DFT results

| formula | space group | system | theory | remark | result |
|---|---|---|---|---|---|
| Zr2TiNi4Sb4 | I-42m | P dopant on a Sb site (site 1 of 2), 1 in every 12 substituted | optB86b-vdW | - | substitution energy E_sub 0.00 eV |
| chalcopyrite copper aluminum selenide | - | S dopant on a Se site, 1 in every 16 substituted | SevenNet-0 (machine-learned potential) | - | substitution energy E_sub -0.31 eV |
| TaIrZn2 (110) | F-43m | 6.5 Å thick | rVV10 | - | calculated band gap E_g 0.00 eV |
| W3FeS4 | P-1 | - | HSE | - | largest atomic spin magnetic moment 3.510 μB |
| CaZnAsH (11-20) | R-3m | 4.1 Å thick | r²SCAN | - | electron affinity 2.50 eV |
| Ba4SrZn5 | P4/mmm | - | HSE12s | - | density of electronic states g(E) within roughly 0.2 eV on either side of the Fermi level 0.727 states/eV per atom |
| U2Co2Sn (100) | P4/mbm | 3.6 Å thick | LDA | doubtful: the run may have ended in a false, metastable or unconverged electronic or spin state | E_vac − E_F 3.18 eV |
| antiperovskite Co3SnC | Pm-3m | Si dopant on a C site, 1 in every 7 substituted | SevenNet-0 (machine-learned potential) | - | substitution energy E_sub -0.22 eV |
| cobalt phosphoselenide (001) | P213 | 8.3 Å thick | r²SCAN | - | electron affinity 4.86 eV |
| Fe2Cu4Al5In3 | C2 | - | PET-OMat-S (machine-learned potential) | - | bulk modulus 96 GPa |
| Ti2AlC | R3m | - | GGA-PBEsol | - | density of electronic states g(E) within roughly 0.4 eV on either side of the Fermi level 0.435 states/eV per atom |
| HfZr3Al2 | P-3m1 | - | LDA | - | ΔH_f -0.36 eV per atom |
| L10 CoPt | P4/mmm | - | PBEsol+DMFT | - | largest long-lived d-shell local moment in the paramagnetic state 1.410 μB; max. instantaneous d moment 1.849 μB |
| RbCuMnTeS | C2221 | - | LDA | not the ground state | largest atomic spin magnetic moment 3.994 μB |
| Al5PAsSb3 | R3m | (11-20) surface, 4.2 Å film | LDA | - | calculated band gap E_g 1.76 eV |
| Li6NCl3 | P-3m1 | S substituting for Cl (site 1 of 2), 1 in 12 | HSE | - | calculated E_gap (HOMO-LUMO) 0.000 eV |
| iron(III) oxide bromide | P2/c | neutral O monovacancy, 24-atom simulation cell | rVV10 | - | mean outward relaxation of the nearest neighbours around the defect 0.054 angstrom; largest host-atom relaxation distance 0.255 angstrom |
| B11 TiAu | P4/nmm | Bi dopant on a Ti site, 1 in every 16 substituted | HSE | - | substitution energy E_sub 1.87 eV |
| CaPtP | P213 | neutral interstitial N atom, 24-atom simulation cell, with respect to the elemental phases | mBEEF | doubtful: it includes the strain energy of another functional's geometry | formation energy E_f 0.70 eV |
| Na2Ba2UO2S4 | P-1 | Cl dopant on an O site, 1 in every 6 substituted | GGA-PBEsol | - | net spin magnetization integrated over the cell 1 μB |
| Rb2PdBr4Cl2 | I4/mmm | - | PET-OMAD-S (machine-learned potential) | - | shear modulus (VRH average) 6.59 GPa; VRH Young's modulus 16.89 GPa; elastic constant C11 23.19 GPa; elastic constant C12 7.16 GPa; elastic constant C13 8.96 GPa; elastic constant C33 20.02 GPa |
| ZrRuSb (110) | F-43m | 15.5 Å thick | GGA-PBEsol | - | E_vac − E_F 4.00 eV |
| YCu4Ga6 | P-6m2 | Cd dopant on a Ga site (12-fold site), 1 in every 18 substituted | GGA-PBEsol | - | substitution energy E_sub 0.31 eV |
| CaCuZnAl | R3m | neutral Zn vacancy, 32-atom cell, from the pure elements | GGA-PBEsol | - | formation energy E_f 0.89 eV |
| InSeO3F (001) | P-1 | 6.5 Å thick | GGA-PBEsol | - | average distance from each atom to its closest neighbor 1.853 angstrom; geometric slab thickness excluding atomic radii 5.487 angstrom; smallest interatomic separation 1.720 angstrom |
| Sc8N5 | R-3m | neutral Sc interstitial, 52-atom simulation cell | GGA-PBEsol | - | density of electronic states g(E) within roughly 0.4 eV on either side of the Fermi level 0.427 states/eV per atom |
| Au8Sb | - | (110) film, about 13 Å thick, with Ag for the outermost Au | GGA-PBEsol | - | E_vac − E_F 4.43 eV |
| K2Cu2Si3C | I4mm | - | HSE | - | volume 35.8 A^3/atom |
| Y2Pt2In | P4/mbm | (100) surface, 11.5 Å film | SCAN+rVV10 | - | E_vac − E_F 3.33 eV |
| Tl2HgSe2 | Pbam | - | HISS | - | calculated lowest direct band-gap energy E_dir 1.657 eV |
| SiSSe | P21/c | sheet, 2 layers | HSE06+D3 | - | calculated band gap E_g 3.95 eV |
| Ba3Ru2O7 | I4/mmm | neutral Ba monovacancy (12-fold site), 24-atom simulation cell | GGA-PBEsol | - | density of electronic states g(E) within roughly 0.4 eV on either side of the Fermi level 0.555 states/eV per atom; spin polarisation in the vicinity of the Fermi level 16.17 %; largest atomic spin magnetic moment 0.788 μB |